DFT results

At the HISS level, a Si dangling bond (backed by two O and one Si) near the interface of SiO2 on Si(110) (1.4 Å into the amorphous SiO2 from interface 1, total charge 0, reaction: Si-H + HCl → Si-Cl + H2) (remark: one path at one site in one model; the products have a lower arrangement; not checked against measurements) shows an energy of the final state with respect to the neutral passivated site alone and a free HCl molecule of 0.17 eV.